Computed values

h-boron nitride, nitrogen–beryllium complex (N(B)–Be(B)), at the measured lattice, charge 0, spin 1/2, about Cs symmetry, nucleus: B with 3 N at 1.43 to 1.46 Å, 2.48 Å from the atom with the most spin
functional: hybrid DFT (HSE06)
quadrupole coupling eQVzz/h of ¹¹B: 3.38 MHz
field-gradient asymmetry η: 0.23
net spin on the atom (in its Voronoi cell): 0.033 electrons
net p spin on the atom (in its PAW sphere): 0.012 electrons